{"compound": "[WO2(C6H5O7)(OH)]²⁻ anion in water", "system": "distorted octahedral, singlet, ligand bound by 1 alcohol O and 2 carboxyl O, protonated at carboxyl O; ligand, in any protonation state: citrate", "method": "ωB97M-V/SMD//B3LYP-D4 with no outer waters", "W IAO atomic charge [e]": 2.04, "intrinsic atomic orbital charge on the citrate ligand [e]": -2.05, "intrinsic atomic orbital (IAO) charge of the hydroxo ligand [e]": -0.44, "IAO charge q(O_oxo), mean per ligand [e]": -0.77, "maximum hydrogen IAO charge [e]": 0.403}
{"compound": "Mo on Se's site beside a vacancy of Se in the same plane in free-standing monolayer 2H-MoSe2", "method": "rev-vdW-DF2", "stable charge state at midgap Fermi level [e]": 0.00}
{"compound": "CaSnO3 perovskite", "system": "orthorhombic Pnma, pseudocubic axes a ≤ b ≤ c, single domain at 0 K, cell clamped at its zero-stress geometry", "method": "DFT-LDA", "static κ along the a axis": 23.5, "static εr along b": 14.3, "static dielectric constant along c": 14.3}
{"compound": "bare Mo(110) surface", "system": "Xe atom (bonded to Mo of the surface) of reacted XeF2 (split into Xe (on Mo) and 2 × F (on Mo)), at a coverage of 0.89/nm²", "method": "PBEsol ΔSCF on r²SCAN+rVV10 geometries", "remark": "not checked against measurements; other products may be lower", "XPS chemical shift of Xe 3d5/2 vs. Xe bonded to 2 F in XeF2(g) (adsorbate-free surface work function added) [eV]": -4.30}
{"compound": "CCHCHCHCC adsorbed on Cu(111)", "method": "RPBE//rev-vdW-DF2", "remark": "the same calculation in rev-vdW-DF2 missed its lab check", "ΔE_form (ref. CH4(g) and H2(g)) [eV]": 11.05}
{"compound": "low-density a-InGaZnO4 model with ρ = 5.24 g·cm⁻³", "system": "O atom (bonded to 1 In and 2 Ga at 1.83 to 2.14 Å), defect-free quenched configuration #4", "method": "HSE06 on r²SCAN geometries", "remark": "such values missed their lab check; a learned potential made the glass", "¹⁷O quadrupolar coupling constant C_Q [MHz]": 3.93}
{"compound": "Ru substituted at the Ta position in non-crystalline Ta50C25N25", "system": "mean across local environments, one per site", "method": "RPBE on r²SCAN geometries", "remark": "not checked against measurements; a learned potential made the glass", "substitutional formation energy referenced to bulk Ru and bulk Ta [eV]": 1.12}
{"compound": "bare Ru(0001) surface", "system": "O atom (bonded to H and S) of intact adsorbed MeSO3H, at a coverage of 0.99/nm²", "method": "RPBE ΔSCF on r²SCAN+rVV10 geometries", "remark": "its lab check passed, but had no case like this; at best metastable, as a reacted form is lower", "O 1s XPS peak position on a Fermi-referenced binding-energy scale calibrated with one measured line [eV]": 533.48}
{"compound": "beta-Si3N4", "system": "hydrogen–germanium defect pair (H_i–Ge_Si), charge -1, Cs symmetry, local vibrational mode: the 2nd highest of 2, a bend or wag of H across its bond to N", "method": "r2SCAN meta-GGA", "remark": "may lie within the host's longitudinal optical band", "harmonic wavenumber ν̃ [cm^-1]": 1174, "ν̃_harm (¹⁴N → ¹⁵N at an N 1.01 Å from the defect H) [cm^-1]": 1159}
{"compound": "DyAlO3 perovskite", "system": "orthorhombic Pnma, pseudocubic axes a ≤ b ≤ c, single domain at 0 K, cell clamped at its zero-stress geometry", "method": "DFT-LDA", "smallest principal static dielectric constant εs,min": 15.2, "intermediate principal static relative permittivity": 15.3, "largest principal static dielectric constant": 16.9}
{"compound": "Ni2Si", "space_group": "Pnma, No. 62", "system": "oxygen atoms inserted at random interstitial positions, defect-to-lattice-site ratio 12.0:100", "method": "GGA-PBEsol", "remark": "a cell changed shape, which a film might not allow; not fully relaxed", "density ρ [g/cm3]": 7.12, "ΔV/V0 vs. the defect-free crystal with equal site count (uncertainty ≥ 0.5 percentage points) [%]": 10.6}
{"compound": "MoSi2", "space_group": "I4/mmm, No. 139", "system": "free-standing (101) slab, 0.59 nm thick,, 6 atomic planes, Si termination top and bottom, bulk-truncated d12(Si–Mo) = 0.99 Å, 300 K, I ∥ [1-1-1]", "method": "RPBE on rescaled r²SCAN geometries", "remark": "not checked against measurements", "width-normalised ballistic conductance for a chemical potential shift of -0.2 eV [G₀/nm]": 5.07, "width-normalised ballistic conductance for a chemical potential shift of -0.1 eV [G₀/nm]": 4.85, "width-normalised ballistic conductance for a chemical potential shift of +0.1 eV [G₀/nm]": 4.63, "width-normalised ballistic conductance for a chemical potential shift of +0.2 eV [G₀/nm]": 4.82}
{"compound": "an adlayer of SiH on Si-terminated Mo5Si3(110)", "system": "1.01 nm² cell", "method": "rev-vdW-DF2", "remark": "not checked against measurements; at best metastable in rev-vdW-DF2", "mean energy of formation per adsorbate from SiH4(g) and H2(g) at 17.9 per nm² [eV]": 0.23}
{"compound": "gas-phase dissociative ionization e⁻ + GaMe(PH3) → GaMe + PH3⁺ + 2 e⁻", "method": "ωB97M-V//ωB97X-D3(BJ)", "remark": "not checked against measurements", "reaction threshold energy from thermochemistry at 0 K [eV]": 9.94}
{"compound": "non-crystalline In–Ga–Zn oxide with [In]:[Ga]:[Zn] = 1:3:6", "system": "Zn atom (neighbours O at 1.97, 2.08 and 2.09 Å; H at 1.56 Å; nearest metal Ga at 2.97 Å; 1.56 Å from the defect) at interstitial H (charge -1; as H on metal; nearest metals Zn at 1.6 Å, Ga at 2.4 Å, Zn at 2.8 Å, Zn at 2.9 Å and Zn at 3.0 Å)", "method": "HSE06 on r²SCAN geometries", "remark": "such values missed their lab check; a learned potential made the glass; usually not the lowest form at this charge", "zinc-67 quadrupolar coupling C_Q [MHz]": 28.7, "asymmetry ηQ of the quadrupole coupling tensor": 0.83}
{"compound": "amorphous SiO2 with 4.1 OH groups/nm²", "system": "surface O atom (bonded to Si, and to B of the adsorbate; 0.8 Å below the adsorbate-free surface's top heavy atom; one of 2 alike) beside the adsorbed product of the step O-H* + O-BCl2* → (O)2BCl* + HCl (earlier: BCl3 binds at O-H and loses Cl as HCl), at a coverage of 0.69/nm²", "method": "HSE06 ΔSCF on r²SCAN+rVV10 geometries", "remark": "its lab check passed, but had no case like this; one small patch, and a learned potential made the glass; the surface is metastable, as it has a lower form; the product may have lower forms", "O 1s binding energy (referenced to the vacuum level of the adsorbate-free surface, calibrated to one measured line) [eV]": 538.42, "O 1s CLS relative to the substrate component [eV]": 0.25}